Calculated properties

Q: What does rev-vdW-DF2 give for Rh(acac)(cod) adsorbed on Rh(211) precovered with 1.1 acac per nm² (1.78 nm² cell, acac: acetylacetonate, cod: 1,5-cyclooctadiene)?
A: The C–O bond distance in the adsorbate is 1.31 Å, the max. Rh-C bond length (adsorbate) is 2.25 Å and the C–H bond distance in the adsorbate is 1.16 Å.